Relaxed structures from a DFT study of the reaction La* + WCl6(g) → [1 W in La's place, with 3 Cl adsorbed]* + LaCl3(g) at a top La atom (originally bonded to 6 O) on bare hexagonal La2O3(0001)

They can include metastable forms and reference structures, such as a clean host or a free molecule. Learned potentials proposed many of the starting structures, and made any amorphous part.

A slab (Cl3La35O54W), relaxed in r2SCAN+rVV10 with the first 45 atoms held:
93
Lattice="11.7859 0 0 -5.893 10.2069 0 0 0 30" pbc="T T F"
O 1.963 1.134 6
O 5.891 1.134 6
O 9.82 1.134 6
O -0.001 4.536 6
O 3.927 4.536 6
O 7.856 4.536 6
O -1.966 7.938 6
O 1.963 7.938 6
O 5.891 7.938 6
La -0.001 2.267 6.603
La 3.928 2.267 6.603
La 7.856 2.267 6.603
La -1.965 5.67 6.603
La 1.963 5.67 6.603
La 5.892 5.67 6.603
La -3.93 9.072 6.603
La -0.001 9.072 6.603
La 3.928 9.072 6.603
O 3.926 0 8.106
O 7.855 0 8.106
O 11.784 0 8.106
O 1.962 3.402 8.106
O 5.891 3.402 8.106
O 9.819 3.402 8.106
O -0.002 6.805 8.106
O 3.926 6.805 8.106
O 7.855 6.805 8.106
La 1.96 1.131 9.585
La 5.888 1.131 9.585
La 9.817 1.131 9.585
La -0.005 4.533 9.585
La 3.924 4.533 9.585
La 7.853 4.533 9.585
La -1.969 7.936 9.585
La 1.96 7.936 9.585
La 5.888 7.936 9.585
O -0.004 2.265 10.241
O 3.924 2.265 10.241
O 7.853 2.265 10.241
O -1.968 5.668 10.241
O 1.96 5.668 10.241
O 5.889 5.668 10.241
O -3.933 9.07 10.241
O -0.004 9.07 10.241
O 3.924 9.07 10.241
O 7.842 4.54 11.934
O 1.969 7.931 11.867
O 9.865 1.125 12.048
O 0.026 4.494 12.049
O 5.847 1.136 12.065
O 3.917 4.522 12.097
O 5.897 7.949 12.098
O -1.992 7.968 12.064
La 7.862 2.309 12.674
La -2.001 5.637 12.674
La 5.948 5.634 12.747
La 1.923 5.716 12.701
La 0.052 9.037 12.702
La 3.865 9.078 12.701
La -0.124 2.333 12.836
La 4.048 2.338 12.864
La -3.932 8.925 12.865
O 1.962 1.13 12.969
O 6.133 3.422 14.222
O 9.584 3.528 14.161
O 7.964 6.579 14.221
O 7.899 0.42 14.302
O -0.345 6.548 14.303
O 2.156 7.823 14.347
O 2.033 4.155 14.491
O -1.281 9.803 14.453
O 5.27 9.77 14.49
O 4.669 6.375 14.709
O -0.06 2.301 15.328
O 3.971 2.215 15.538
O -3.87 9.055 15.541
La 6.067 1.123 15.658
La 1.896 1.168 15.727
La 7.991 4.453 15.725
La -1.876 7.782 15.657
La 9.752 1.082 15.81
La 0.013 4.618 15.814
La 3.828 4.522 15.873
La 5.845 8.032 15.877
W 1.962 7.936 16.087
O 7.92 2.284 16.53
O -1.949 5.596 16.531
O 0.45 8.808 16.549
O 1.935 6.254 16.683
O 3.404 8.803 16.682
Cl 6.01 5.601 17.655
Cl 0.024 0.105 17.801
Cl 1.891 3.323 17.8

A slab (Cl3La35O54W), relaxed in r2SCAN+rVV10 with the first 45 atoms held:
93
Lattice="11.7859 0 0 -5.893 10.2069 0 0 0 30" pbc="T T F"
O 1.963 1.134 6
O 5.891 1.134 6
O 9.82 1.134 6
O -0.001 4.536 6
O 3.927 4.536 6
O 7.856 4.536 6
O -1.966 7.938 6
O 1.963 7.938 6
O 5.891 7.938 6
La -0.001 2.267 6.603
La 3.928 2.267 6.603
La 7.856 2.267 6.603
La -1.965 5.67 6.603
La 1.963 5.67 6.603
La 5.892 5.67 6.603
La -3.93 9.072 6.603
La -0.001 9.072 6.603
La 3.928 9.072 6.603
O 3.926 0 8.106
O 7.855 0 8.106
O 11.784 0 8.106
O 1.962 3.402 8.106
O 5.891 3.402 8.106
O 9.819 3.402 8.106
O -0.002 6.805 8.106
O 3.926 6.805 8.106
O 7.855 6.805 8.106
La 1.96 1.131 9.585
La 5.888 1.131 9.585
La 9.817 1.131 9.585
La -0.005 4.533 9.585
La 3.924 4.533 9.585
La 7.853 4.533 9.585
La -1.969 7.936 9.585
La 1.96 7.936 9.585
La 5.888 7.936 9.585
O -0.004 2.265 10.241
O 3.924 2.265 10.241
O 7.853 2.265 10.241
O -1.968 5.668 10.241
O 1.96 5.668 10.241
O 5.889 5.668 10.241
O -3.933 9.07 10.241
O -0.004 9.07 10.241
O 3.924 9.07 10.241
O 7.851 4.531 11.898
O 1.945 7.929 11.94
O 0.005 4.483 12.016
O -2.014 7.982 12.023
O 5.919 1.121 12.094
O 9.825 1.135 12.123
O 3.924 4.555 12.106
O 5.893 7.928 12.106
La 7.86 2.37 12.677
La 5.979 5.613 12.678
La -1.979 5.67 12.677
La 1.897 5.704 12.677
La -0.002 9.002 12.678
La 3.882 9.039 12.677
La -0.112 2.353 12.89
La 4.089 2.35 12.909
La -3.928 8.931 12.891
O 1.964 1.133 13.019
O 6.103 3.504 13.937
O 9.652 3.611 14.061
O 7.908 6.558 14.057
O -0.167 6.721 14.168
O 1.954 4.073 14.411
O -1.362 9.903 14.41
O 3.392 7.166 14.454
O 2.049 9.566 14.461
O 5.232 9.786 14.514
O -0.07 2.282 15.452
O 4.023 2.34 15.539
O -3.91 9.005 15.46
La 7.845 4.526 15.599
W 2.149 8.038 15.715
La 1.997 1.151 15.805
La 0.001 4.673 15.759
La -1.808 7.89 15.771
La 5.876 0.92 15.86
La 9.861 1 15.88
La 3.699 4.644 15.861
La 5.846 8.011 15.884
O 7.854 2.137 16.077
O 5.765 5.707 16.075
O -2.024 5.651 16.391
O 1.851 6.335 16.363
O 0.535 8.671 16.357
O 3.405 8.746 16.756
Cl 0.046 0.011 17.839
Cl 1.876 3.47 17.798
Cl -1.93 10.126 17.804

A slab (Cl3La35O54W), relaxed in r2SCAN+rVV10 with the first 45 atoms held:
93
Lattice="11.7859 0 0 -5.893 10.2069 0 0 0 30" pbc="T T F"
O 1.963 1.134 6
O 5.891 1.134 6
O 9.82 1.134 6
O -0.001 4.536 6
O 3.927 4.536 6
O 7.856 4.536 6
O -1.966 7.938 6
O 1.963 7.938 6
O 5.891 7.938 6
La -0.001 2.267 6.603
La 3.928 2.267 6.603
La 7.856 2.267 6.603
La -1.965 5.67 6.603
La 1.963 5.67 6.603
La 5.892 5.67 6.603
La -3.93 9.072 6.603
La -0.001 9.072 6.603
La 3.928 9.072 6.603
O 3.926 0 8.106
O 7.855 0 8.106
O 11.784 0 8.106
O 1.962 3.402 8.106
O 5.891 3.402 8.106
O 9.819 3.402 8.106
O -0.002 6.805 8.106
O 3.926 6.805 8.106
O 7.855 6.805 8.106
La 1.96 1.131 9.585
La 5.888 1.131 9.585
La 9.817 1.131 9.585
La -0.005 4.533 9.585
La 3.924 4.533 9.585
La 7.853 4.533 9.585
La -1.969 7.936 9.585
La 1.96 7.936 9.585
La 5.888 7.936 9.585
O -0.004 2.265 10.241
O 3.924 2.265 10.241
O 7.853 2.265 10.241
O -1.968 5.668 10.241
O 1.96 5.668 10.241
O 5.889 5.668 10.241
O -3.933 9.07 10.241
O -0.004 9.07 10.241
O 3.924 9.07 10.241
O 7.838 4.55 11.932
O 1.964 7.93 11.876
O 0.019 4.51 12.043
O 3.918 4.499 12.049
O 5.87 1.126 12.106
O 9.845 1.116 12.086
O -2.006 7.982 12.074
O 5.915 7.964 12.064
La 7.871 2.352 12.719
La -2 5.635 12.674
La 5.907 5.646 12.7
La 1.97 5.722 12.729
La 0.021 9.009 12.672
La 3.9 9.006 12.705
La -0.127 2.354 12.834
La 4.04 2.354 12.858
La -3.947 8.941 12.868
O 1.961 1.125 12.971
O 6.086 3.493 14.219
O 9.617 3.625 14.173
O 7.876 6.582 14.23
O -0.368 6.596 14.301
O 4.28 6.593 14.315
O 1.989 4.095 14.408
O 1.918 8.272 14.363
O -1.217 9.831 14.517
O 5.218 9.793 14.508
O 7.924 0.846 14.656
O -0.065 2.284 15.355
O 3.959 2.254 15.52
O -3.861 9.061 15.458
La 5.927 1.101 15.717
La 1.909 1.188 15.717
La 7.866 4.654 15.724
La -1.876 7.808 15.692
La -0.019 4.628 15.758
La 3.915 4.644 15.795
La 5.843 7.868 15.817
La 9.891 0.993 15.873
W 1.901 8.023 16.098
O -1.99 5.663 16.531
O 5.93 5.665 16.514
O 1.906 6.273 16.469
O 0.418 8.83 16.731
O 3.397 8.781 16.709
Cl 7.851 2.34 17.642
Cl 1.923 3.409 17.742
Cl -5.749 10.166 17.801
